Simulation summary

| Crystal | Symmetry | Case | Theory | Result |
|---|---|---|---|---|
| Cd4Te3S | Pmm2 | - | hybrid DFT (HSE06) | theoretical least direct gap 1.35 eV |
| Al48Ge11O94(CO2) | C2/m | - | DFT (r2SCAN) | density 3.92 g/cm³; energy above competing phases 55 meV/atom; cohesive energy 6.08 eV/atom |
| Ba5Bi5O13 | C2 | - | DFT (r2SCAN) | density 7.66 g/cm³; energy above competing phases 57 meV/atom; cohesive energy 4.56 eV/atom |
| orthorhombic ZnAs | - | - | hybrid DFT (HSE06) | theoretical least direct gap 1.37 eV |
| Tl2O3 | R-3c | (10-14) surface | DFT (r2SCAN) | ionization energy 6.82 eV |
| B33 ZrAl(001) surface | - | - | DFT (r2SCAN) | work function 3.83 eV |
| K8Ag8Bi7InCl40 | P-1 | - | HSEsol | formation energy -1.22 eV/atom |
| CuHg2InS4 | Pmn21 | - | DFT (r2SCAN) | formation energy -0.42 eV/atom |